Task: estimate the r2SCAN, on the structure from r2SCAN, of the electrons alone, at long wavelengths result for K2HfB2O6 (space group P-3, no. 147).
Answer: refractive index in r2SCAN 1.674 and birefringence in r2SCAN 0.172

Task: estimate the r2SCAN, on the structure from HSE06, of the electrons alone, at long wavelengths result for Nb2BiNaO7 (space group P212121, no. 19).
Answer: refractive index in r2SCAN 2.057 and birefringence in r2SCAN 0.290

Q: What does r2SCAN, on the structure from HSE06+D3, of the electrons alone, at long wavelengths give for antimony(III) chloride (space group P63/mmc, no. 194)?
A: The refractive index in r2SCAN is 1.914 and the birefringence in r2SCAN is 0.663.

Q: What does r2SCAN, on the structure from HSE06, of the electrons alone, at long wavelengths give for BeKAs (space group Pnma, no. 62)?
A: The refractive index in r2SCAN is 2.308 and the birefringence in r2SCAN is 0.580.

Q: What does r2SCAN, on the structure from r2SCAN+rVV10, of the electrons alone give for actinium chloride (space group P63/m, no. 176)?
A: The refractive index in r2SCAN is 1.807 and the birefringence in r2SCAN is 0.063.

Q: What does r2SCAN, on the structure from HSE06, of the electrons alone, at long wavelengths give for InHgF4 (space group P-1, no. 2)?
A: The refractive index in r2SCAN is 1.599 and the birefringence in r2SCAN is 0.263.

Q: What does r2SCAN, on the structure from HSE06, of the electrons alone, at long wavelengths give for lithium zinc phosphide (space group F-43m, no. 216)?
A: The refractive index in r2SCAN is 2.968 and the birefringence in r2SCAN is 0.000.

Task: estimate the r2SCAN, on the structure from r2SCAN, of the electrons alone, at long wavelengths result for NaBiC2O6 (space group R-3, no. 148).
Answer: refractive index in r2SCAN 1.823 and birefringence in r2SCAN 0.355

Task: estimate the r2SCAN, on the structure from r2SCAN, of the electrons alone, at long wavelengths result for rubidium hexatitanate (space group C2/m, no. 12).
Answer: refractive index in r2SCAN 1.927 and birefringence in r2SCAN 0.438

Task: estimate the r2SCAN, on the structure from r2SCAN, of the electrons alone result for OsSbS (space group P21/c, no. 14).
Answer: refractive index in r2SCAN 4.024 and birefringence in r2SCAN 0.185

Q: What does r2SCAN, on the structure from r2SCAN+rVV10, of the electrons alone, at long wavelengths give for Au3AgSe2 (space group R-3m, no. 166)?
A: The refractive index in r2SCAN is 3.229 and the birefringence in r2SCAN is 0.416.

Q: What does r2SCAN, on the structure from r2SCAN+rVV10, of the electrons alone, at long wavelengths give for stibioclaudetite (SbAsO3)?
A: The refractive index in r2SCAN is 2.069 and the birefringence in r2SCAN is 0.212.

Q: What does r2SCAN, on the structure from HSE06, of the electrons alone, at long wavelengths give for Nb5BiCs2O15 (space group P4bm, no. 100)?
A: The refractive index in r2SCAN is 2.210 and the birefringence in r2SCAN is 0.168.

Q: What does r2SCAN, on the structure from r2SCAN, of the electrons alone, at long wavelengths give for TaBiOF6 (space group Pnma, no. 62)?
A: The refractive index in r2SCAN is 1.757 and the birefringence in r2SCAN is 0.301.

Task: estimate the r2SCAN, on the structure from HSE06, of the electrons alone, at long wavelengths result for CdAsP (space group I212121).
Answer: refractive index in r2SCAN 3.310 and birefringence in r2SCAN 0.419